| crystal | space group | system | functional | remark | result |
|---|---|---|---|---|---|
| orthorhombic IrAl2 | No. 63 | - | r2SCAN | - | energy of the lowest-lying plasmon 19.31 eV; width of the photon-energy range with hyperbolic dispersion 0.76 eV |
| P42/mnm Ti2N(210) on P21/c Co2Al9(101) | - | - | r2SCAN+rVV10 | the work of separation and contact potential missed their lab checks | contact potential difference Φ(film) − Φ(substrate) -0.27 eV |
| Hg3NbF6 | P-31m | - | r2SCAN+rVV10 | - | daylight transmittance of a 10 nm film 72 % |
| HgPuI3 | P-1 | - | r2SCAN+rVV10 | - | EFG Vzz (Hg) -6.00 ×10²¹ V/m²; asymmetry parameter of the electric field gradient at Hg 0.72; Hg NQCC (absolute value) 56.1 MHz; highest nuclear quadrupole resonance frequency of mercury 30.4 MHz |
| tetragonal BaAu2O4 | No. 88 | substitutional La on the Ba site, atomic chemical potentials pinned by the products of host decomposition | r2SCAN with HSE06 band edges | further charges may be stable | ΔHf (EF = E_VBM + Eg/2) 0.71 eV |
| double perovskite Ba2InNbO6 | - | antisite In on the Ba sublattice, Δμ at the growth limit of lowest defect ΔHf | r2SCAN with HSE06 band edges | - | formation energy in the +1 charge state with the Fermi level at the valence band maximum -0.52 eV |
| amorphous SiBLaYOx (Si:B:La:Y = 56:20:14:10) | - | - | r2SCAN+U with HSE06's shift | a learned potential made the glass | theoretical optical band gap (Tauc) 6.538 eV; optical constant n at 633 nm 1.640 |
| Sc5Co2PdIn2 | P4/mbm | - | r2SCAN+SOC | - | Co orbital moment for magnetization along the c axis 0.029 μB |